Simulation summary

According to r2SCAN+rVV10//rev-vdW-DF2, surface-bound CHC on the Si-terminated (112) plane of tetragonal-phase MoSi2 (surface cell area 1.24 nm²) (remark: not checked against measurements; the surface itself rearranges; at best metastable in rev-vdW-DF2; a forced packing, past saturation) has a mean formation energy per adsorbate (12.9 per nm², against CH4(g) and H2(g)) of 4.18 eV.
At the rev-vdW-DF2 level, HCOO on Mo(110) (surface cell area 1.12 nm²) shows a mean formation energy per adsorbate (11.6 per nm², against H2O(g), CH4(g) and H2(g)) of 1.10 eV.
According to optB88-vdW//rev-vdW-DF2, CN on Ru(10-11) (surface cell area 0.93 nm²) has a mean formation energy per adsorbate (1.1 per nm², against CH4(g), NH3(g) and H2(g)) of 1.13 eV, a mean formation energy per adsorbate (2.2 per nm², against CH4(g), NH3(g) and H2(g)) of 1.14 eV, a mean formation energy per adsorbate (3.2 per nm², against CH4(g), NH3(g) and H2(g)) of 1.19 eV, a mean formation energy per adsorbate (4.3 per nm², against CH4(g), NH3(g) and H2(g)) of 1.29 eV, a mean formation energy per adsorbate (5.4 per nm², against CH4(g), NH3(g) and H2(g)) of 1.46 eV and a mean formation energy per adsorbate (7.6 per nm², against CH4(g), NH3(g) and H2(g)) of 1.72 eV.
At the rev-vdW-DF2 level, C overlayer of adatoms on Si-terminated CoSi2(111) (surface cell area 1.12 nm²) (remark: not checked against measurements; the surface itself rearranges; lies above a mixture of thinner and denser layers in rev-vdW-DF2) shows a mean formation energy per adsorbate (3.6 per nm², against CH4(g) and H2(g)) of 2.66 eV, a mean formation energy per adsorbate (5.4 per nm², against CH4(g) and H2(g)) of 2.66 eV and a mean formation energy per adsorbate (8.1 per nm², against CH4(g) and H2(g)) of 2.58 eV.
At the rev-vdW-DF2 level, the (10-12) facet of NbSi2, Si-terminated, with adsorbed Si atoms (surface cell area 1.53 nm²) (remark: not checked against measurements) shows a mean formation energy per adsorbate (0.7 per nm², against SiH4(g) and H2(g)) of -0.33 eV, a mean formation energy per adsorbate (7.8 per nm², against SiH4(g) and H2(g)) of -0.33 eV, a mean formation energy per adsorbate (9.8 per nm², against SiH4(g) and H2(g)) of -0.27 eV, a mean formation energy per adsorbate (11.7 per nm², against SiH4(g) and H2(g)) of -0.22 eV and a mean formation energy per adsorbate (13.7 per nm², against SiH4(g) and H2(g)) of -0.19 eV.
At the RPBE//rev-vdW-DF2 level, C adatoms on the Ni-terminated (100) surface of δ-Ni2Si (axes b < a < c) (surface cell area 1.05 nm²) (remark: not checked against measurements; the surface itself rearranges) shows a mean formation energy per adsorbate (3.8 per nm², against CH4(g) and H2(g)) of 2.92 eV and a mean formation energy per adsorbate (5.7 per nm², against CH4(g) and H2(g)) of 3.04 eV.
At the optB88-vdW//rev-vdW-DF2 level, an adlayer of EtCp on Ni(111) (1.32 nm² cell) (remark: not checked against measurements; a forced packing, past saturation) shows a mean formation energy per adsorbate (3.8 per nm², against CH4(g) and H2(g)) of 6.13 eV.
At the rev-vdW-DF2 level, Si-terminated C49-TiSi2(021) (lattice parameters a < c < b) covered with atomic bromine (surface cell area 1.36 nm²) (remark: not checked against measurements) shows a mean formation energy per adsorbate (0.7 per nm², against Br2(g)) of -2.05 eV, a mean formation energy per adsorbate (3.7 per nm², against Br2(g)) of -1.98 eV, a mean formation energy per adsorbate (5.2 per nm², against Br2(g)) of -1.92 eV and a mean formation energy per adsorbate (7.4 per nm², against Br2(g)) of -1.80 eV.
At the RPBE//rev-vdW-DF2 level, a layer of CH adsorbed on the (001) face of beta-Mo2N terminated by both molybdenum and nitrogen (surface cell area 1.08 nm²) (remark: not checked against measurements; the surface itself rearranges) shows a mean formation energy per adsorbate (6.5 per nm², against CH4(g) and H2(g)) of 1.33 eV, a mean formation energy per adsorbate (7.4 per nm², against CH4(g) and H2(g)) of 1.51 eV, a mean formation energy per adsorbate (11.1 per nm², against CH4(g) and H2(g)) of 1.97 eV and a mean formation energy per adsorbate (13.0 per nm², against CH4(g) and H2(g)) of 2.14 eV.
According to optB88-vdW//rev-vdW-DF2, an adlayer of acac on Sc/Si-terminated ScSi(010) (axes c < a < b) (1.6 nm² cell, acac: acetylacetonate) (remark: not checked against measurements) has a mean formation energy per adsorbate (0.6 per nm², against CH4(g), H2O(g) and H2(g)) of 1.87 eV, a mean formation energy per adsorbate (2.5 per nm², against CH4(g), H2O(g) and H2(g)) of 1.72 eV and a mean formation energy per adsorbate (3.1 per nm², against CH4(g), H2O(g) and H2(g)) of 1.84 eV.
According to RPBE//rev-vdW-DF2, Al-covered Ir(211) surface (atomic Al adlayer) (surface cell area 1.09 nm²) (remark: not checked against measurements; lies above a mixture of thinner and denser layers in rev-vdW-DF2) has a mean formation energy per adsorbate (9.1 per nm², against Al(s)) of -1.55 eV, a mean formation energy per adsorbate (11.9 per nm², against Al(s)) of -1.35 eV and a mean formation energy per adsorbate (12.8 per nm², against Al(s)) of -1.24 eV.
According to rev-vdW-DF2, surface-bound SiF on the Si-terminated (112) plane of tetragonal-phase WSi2 (surface cell area 1.24 nm²) (remark: not checked against measurements; lies above a mixture of thinner and denser layers in rev-vdW-DF2; may be far too high, as forms that rebuild the surface were set aside) has a mean formation energy per adsorbate (6.4 per nm², against HF(g), SiH4(g) and H2(g)) of -1.37 eV.
At the r2SCAN+rVV10//rev-vdW-DF2 level, an adlayer of Cp on Al-terminated θ-CuAl2(001) (surface cell area 1.46 nm²) (remark: not checked against measurements; the surface itself rearranges) shows a mean formation energy per adsorbate (4.8 per nm², against CH4(g) and H2(g)) of 6.36 eV and a mean formation energy per adsorbate (5.5 per nm², against CH4(g) and H2(g)) of 6.67 eV.
At the RPBE//rev-vdW-DF2 level, Al-covered Rh(211) surface (atomic Al adlayer) (surface cell area 1.07 nm²) (remark: not checked against measurements) shows a mean formation energy per adsorbate (16.9 per nm², against Al(s)) of -0.99 eV.
At the rev-vdW-DF2 level, an adlayer of atomic I on Si-terminated PtSi(011) (axes b < a < c) (1.58 nm² cell) (remark: not checked against measurements; at best metastable in rev-vdW-DF2; lies above a mixture of thinner and denser layers in rev-vdW-DF2) shows a mean formation energy per adsorbate (8.2 per nm², against I2(g)) of -1.01 eV.
At the r2SCAN+rVV10//rev-vdW-DF2 level, an adlayer of CH3O on Si-terminated HfSi(210) (axes b < c < a) (1.07 nm² cell) (remark: not checked against measurements; the surface itself rearranges; may be far too high, as forms that rebuild the surface were set aside) shows a mean formation energy per adsorbate (15.0 per nm², against CH4(g), H2O(g) and H2(g)) of 1.15 eV.